{"formula": "Mg₃Cs₂Te₄", "sg": "Ibam, No. 72", "xc": "G0W0 with the Bethe-Salpeter equation (from r2SCAN)", "calculated Eg^opt (G0W0+BSE) [eV]": 4.02, "energy of the lowest-lying direct excitonic state at the G₀W₀+BSE level [eV]": 4.02, "calculated exciton binding energy Eb accounted for in the optical band gap [eV]": 0.26}
{"formula": "WCu₂O₆", "sg": "P4₂/mnm, No. 136", "xc": "r2SCAN+U", "calculated minimum direct band gap [eV]": 0.64}
{"formula": "Ga₃La₅Ba", "sg": "P2₁/m, No. 11", "xc": "DFT (r2SCAN)", "density [g/cm3]": 5.97, "signed distance to the hull of all other phases (positive above) [meV atom⁻¹]": 23, "cohesive energy [eV per atom]": 3.83, "density of states at the Fermi level [per eV per atom]": 0.57}
{"formula": "VMg₂Se₄F", "sg": "P2₁, No. 4", "xc": "r2SCAN+rVV10", "calculated band-gap energy [eV]": 0.0}
{"formula": "La₂Ge₂VN₅", "sg": "P2₁2₁2₁, No. 19", "xc": "DFT (r2SCAN)", "density [g/cm3]": 5.86, "signed distance to the hull of all other phases (positive above) [meV atom⁻¹]": 45, "cohesive energy [eV per atom]": 5.46}
{"formula": "VMnZn₃N₄", "sg": "C2, No. 5", "xc": "DFT (r2SCAN)", "ΔEf [eV per atom]": -0.5}
{"formula": "Nd₂Tb₄O₁₀", "sg": "P2/m, No. 10", "xc": "r2SCAN+rVV10", "remark": "4f moments left out", "net magnetization [μB per atom]": 0.0}
{"formula": "Cu₂AgAsS₄ (1 1 2) surface", "sg": "I4̄2m, No. 121", "xc": "r2SCAN+rVV10", "remark": "may be polar", "surface energy per unit area [J m-2]": 0.5}
{"formula": "ordered InTe₀.₅S₂.₅", "sg": "P2₁/c, No. 14", "xc": "r2SCAN+rVV10", "net magnetization [μB per atom]": 0.0}
{"formula": "Fe₂HfSi₂", "sg": "Pbcm, No. 57", "xc": "DFT (r2SCAN)", "average volume per atom [Å^3/atom]": 13}
{"formula": "monoclinic CoSb₂", "sg": "P2₁/c, No. 14", "case": "spin polarisation off", "xc": "r2SCAN+rVV10", "average volume per atom [Å^3/atom]": 20}
{"formula": "AlMn₃NaO₈", "sg": "P1̄, No. 2", "xc": "hybrid DFT (HSE06)", "average volume per atom [Å^3/atom]": 10}
{"formula": "antiperovskite PtMn₃N (1 1 0) surface", "xc": "DFT (r2SCAN)", "E_vac − EF [eV]": 3.6}
{"formula": "ZrO₂", "sg": "P3, No. 143", "xc": "DFT (r2SCAN)", "density [g/cm3]": 6.47, "signed distance to the hull of all other phases (positive above) [meV atom⁻¹]": 175, "cohesive energy [eV per atom]": 7.36, "measured": "ZrO2 (monoclinic, P21/c): cohesive energy = 7.562 eV per atom (0 K); ZrO2 (phase not stated): density = 6.1 g/cm³ (ceramic, approximate value)"}
{"formula": "Cu₂YSi", "sg": "P3m1, No. 156", "xc": "DFT (r2SCAN)", "average volume per atom [Å^3/atom]": 17}
{"formula": "Hf₃ScN₅", "sg": "Cm, No. 8", "xc": "DFT (r2SCAN)", "calculated band-gap energy [eV]": 1.3}
{"formula": "WCu₃Se₅", "sg": "Cm, No. 8", "xc": "r2SCAN+rVV10", "density [g/cm3]": 6.97, "signed distance to the hull of all other phases (positive above) [meV atom⁻¹]": 52, "cohesive energy [eV per atom]": 4.09, "density of states at the Fermi level [per eV per atom]": 0.58}
{"formula": "Pd₃B₂", "sg": "C2/m, No. 12", "xc": "DFT (r2SCAN)", "density [g/cm3]": 10.12, "signed distance to the hull of all other phases (positive above) [meV atom⁻¹]": 138, "cohesive energy [eV per atom]": 5.05, "density of states at the Fermi level [per eV per atom]": 0.28}
{"formula": "MgV3O4", "sg": "Pm-3m", "xc": "r2SCAN+U", "net magnetization [μB per atom]": 0.0}
{"formula": "InTaF3", "sg": "Cmm2", "xc": "DFT (r2SCAN)", "ΔEf [eV per atom]": -2.5}
{"formula": "CO₂ (1 0 2) surface", "sg": "P4₂/mnm, No. 136", "xc": "DFT (r2SCAN)", "surface energy per unit area [J m-2]": 0.1}
{"formula": "Ti₂BeO₅", "sg": "Cmcm, No. 63", "xc": "hybrid DFT (HSE06)", "HSE06 Young's modulus [GPa]": 143, "shear modulus (HSE06) [GPa]": 54, "bulk modulus calculated with the HSE06 hybrid functional [GPa]": 146, "highest single-crystal Young's modulus over all directions (Y_max) [GPa]": 330}
{"formula": "V₂LiC₂₁S₄", "sg": "P1, No. 1", "case": "double counting: fixed, bands: r2scan, kelvin: 600", "xc": "r2SCAN+DMFT at 600 K with a fixed double counting", "share of the density of states projected onto magnetic ions at the poorer gap edge in dynamical mean-field theory (0 if there is no gap or a wide band sets it) [%]": 0.00}
{"formula": "HgNaAs", "sg": "Pnma, No. 62", "case": "start: HSE06", "xc": "G0W0@HSE06 with spin-orbit coupling", "G0W0 class margin [eV]": 0.74, "E_inv (G0W0, negative for inverted bands) [eV]": -0.74, "lasting inversion energy from one-shot GW [eV]": -0.74}
{"formula": "Ru₂MnO₆", "sg": "P3̄1m, No. 162", "xc": "hybrid DFT (HSE06)", "ΔEf [eV per atom]": -1.2}
{"formula": "Fe4Ge3O12", "sg": "P1", "xc": "r2SCAN+U", "incompressibility [GPa]": 152}
{"formula": "Ra₂SiO₄", "sg": "P2₁3, No. 198", "xc": "DFT (r2SCAN)", "ΔEf [eV per atom]": -3.1}
{"formula": "BaSrBiF7", "sg": "C2/m", "case": "no spin", "xc": "DFT (r2SCAN)", "ΔEf [eV per atom]": -3.6}
{"formula": "Rh₂SrGe₄", "sg": "Pnma, No. 62", "xc": "DFT (r2SCAN)", "density [g/cm3]": 7.33, "signed distance to the hull of all other phases (positive above) [meV atom⁻¹]": 104, "cohesive energy [eV per atom]": 4.53, "density of states at the Fermi level [per eV per atom]": 0.37}
{"formula": "WRuO₄", "sg": "Pnc2, No. 30", "xc": "DFT (r2SCAN)", "density [g/cm3]": 9.17, "cohesive energy [eV per atom]": 6.04, "density of states at the Fermi level [per eV per atom]": 0.174}
{"formula": "TlPd", "sg": "P2₁3, No. 198", "xc": "DFT (r2SCAN)", "modulus of rigidity [GPa]": 18.1, "elastic modulus [GPa]": 50.8}
{"formula": "Ga₂Ge₇", "sg": "P6₃/mmc, No. 194", "xc": "DFT (r2SCAN)", "net magnetization [μB per atom]": 0.0}